First-principles data

We ran DFT (PBEsol) on a (11-20) slab of In3AlN4 in P3m1, no. 156 (3.4 Å thick layer) and found that its mean distance to the closest neighbouring atom is 1.948 angstrom, its separation of the film's two opposite outermost atomic planes is 1.976 angstrom and its shortest nearest-neighbor distance is 1.790 angstrom.

When a (110) film of titanium dioxide (≈13 Å thick, O → S substitution at the outermost O sites) is calculated with DFT-LDA, the mean distance to the closest neighbouring atom is 1.931 angstrom, the out-of-plane distance between the outermost atoms is 13.67 angstrom and the minimum distance d_min from a substitution site to any atom in the rest of the slab is 2.336 angstrom.